A (110)-oriented surface of B2 nickel monoaluminide (No. 221) (6.1 Å thick film) was studied in DFT (LDA) (remark: doubtful: it includes the strain energy of another functional's geometry), where its E_surf equals 2.02 J m-2.

Within DFT (LDA), a (110) film of Cr2Al (about 8 Å thick) is found to have an electron work function of 4.94 eV.

A (110)-oriented surface of 3C-carborundum (No. 216) (H-passivated thin film, t = 9.3 Å) was studied in DFT-PBE, where its slab thickness between the outermost non-H nuclei equals 7.731 angstrom and its d_min (non-H atoms only) equals 1.879 angstrom.

monoclinic indium(II) selenide (No. 12) was studied in PBE+D3(BJ), where its m_e* equals 0.22 mₑ. Experiment gives InSe (phase not stated) an electron mass of 0.143 m_e.

BiFeO2S (No. 99) was studied in DFT-PBE, where its calculated widest DOS gap near the Fermi level E_F equals 0.792 eV and its calculated energy of the lowest unoccupied state relative to the highest occupied state equals 0.792 eV.

A sheet of NiBr2 (R-3m) (1 layer) was studied in PBE+D3(BJ), where its ionization potential equals 5.92 eV.

Within PBE0@PBE, the (0001) surface of β-Si3N4 (P63/m) (4.4 Å film) is found to have an ionization potential of 7.14 eV.

Li4Ge2Se5S (P1) was studied in DFT-PBE, where its avg. distance from Se to its 4 NNs equals 2.507 angstrom.